{"compound": "Al(110) slab, initially bare, with H surface coverage of 8.9 atoms per square nanometre", "system": "surface unit cell of 0.90 nm²", "method": "r²SCAN+rVV10", "remark": "a rebuilt layer, which a real surface needn't reach", "mean Bader charge of added H bonded to 2 Al [e]": -0.85, "mean H-Al bond length for added H bonded to 2 Al [Å]": 1.744}
{"compound": "F-modified α-quartz SiO2(0001) with F in place of 0.7 OH per nm², on a surface of 9.7 geminal silanols per nm²", "system": "surface unit cell of 1.44 nm²", "method": "r²SCAN+rVV10", "mean Bader charge of added F bonded to 1 Si [e]": -0.87, "mean F-Si bond length for added F bonded to 1 Si [Å]": 1.591}
{"compound": "HF-treated amorphous InGaZnO4 (bare before treatment, 12.0 HF/nm² adsorbed)", "system": "surface unit cell of 1.16 nm²", "method": "r²SCAN+rVV10", "remark": "a rebuilt layer, which a real surface needn't reach; one patch of a glass that a learned potential made", "mean Bader charge of added F bonded to 1 Ga [e]": -0.77, "mean F-Ga bond length for added F bonded to 1 Ga [Å]": 1.827}
{"compound": "H-passivated Si(110) (one H per top Si atom) in which 2.4 H/nm² have been swapped for Cl", "system": "surface unit cell of 1.25 nm²", "method": "r²SCAN+rVV10", "mean Bader charge of added Cl bonded to 1 Si [e]": -0.77, "mean Cl-Si bond length for added Cl bonded to 1 Si [Å]": 2.088}
{"compound": "initially bare TiN(100) after replacing 11.2 N per nm² with O", "system": "surface unit cell of 0.71 nm²", "method": "r²SCAN+rVV10", "remark": "the slab may be too thin", "mean Bader charge of added O bonded to 5 Ti [e]": -1.45, "mean O-Ti bond length for added O bonded to 5 Ti [Å]": 2.183}
{"compound": "initially bare AlN(10-10), after adsorbing 1.1 HBr per nm²", "system": "0.93 nm² cell", "method": "r²SCAN+rVV10", "mean Bader charge of added Br bonded to 1 Al [e]": -0.83, "mean Br-Al bond length for added Br bonded to 1 Al [Å]": 2.307}
{"compound": "Ru(0001) slab, initially bare, with Br surface coverage of 15.9 atoms per square nanometre", "system": "surface unit cell of 0.76 nm²", "method": "r²SCAN+rVV10", "remark": "a rebuilt layer, which a real surface needn't reach", "mean Bader charge of added Br bonded to 1 Ru [e]": -0.30, "mean Br-Ru bond length for added Br bonded to 1 Ru [Å]": 2.400}
{"compound": "initially bare Ir(100), after adsorbing 0.9 H per nm²", "system": "1.18 nm² cell", "method": "r²SCAN+rVV10", "mean Bader charge of added H bonded to 2 Ir [e]": -0.15, "mean H-Ir bond length for added H bonded to 2 Ir [Å]": 1.792}
{"compound": "initially bare rutile TiO2(110), after adsorbing 5.2 HCl per nm²", "system": "1.15 nm² cell", "method": "r²SCAN+rVV10", "remark": "a rebuilt layer, which a real surface needn't reach; sensitive to the slab's thickness", "mean Bader charge of added H bonded to 1 O [e]": 0.63, "mean H-O bond length for added H bonded to 1 O [Å]": 0.981}
{"compound": "restructured hexagonal La2O3(0001) surface, hydroxylated with OH groups, onto which 5.0 HF per nm² have been adsorbed", "system": "surface unit cell of 1.20 nm²", "method": "r²SCAN+rVV10", "remark": "a rebuilt layer, which a real surface needn't reach", "avg. Bader charge of added F (bonded to 3 La, ≥1 of them > 0.6 Å above it) [e]": -0.82, "avg. F-La bond length (added F bonded to 3 La, ≥1 of them over 0.6 Å above it) [Å]": 2.537}
{"compound": "a rearranged form of amorphous Al2O3 with OH, after replacing 3.6 OH per nm² by Br", "system": "1.11 nm² cell", "method": "r²SCAN+rVV10", "remark": "a rebuilt layer, which a real surface needn't reach; one patch of a glass that a learned potential made", "mean Bader charge of added Br bonded to 1 Al [e]": -0.80, "mean Br-Al bond length for added Br bonded to 1 Al [Å]": 2.298}
{"compound": "Si0.5Ge0.5(100)-(2×1) with one H per dimer atom, after taking up 3.3 HCl per nm²", "system": "surface unit cell of 1.23 nm²", "method": "r²SCAN+rVV10", "remark": "a rebuilt layer, which a real surface needn't reach; one random arrangement of the alloy", "mean Bader charge of added H bonded to 1 Si [e]": -0.67, "mean H-Si bond length for added H bonded to 1 Si [Å]": 1.486}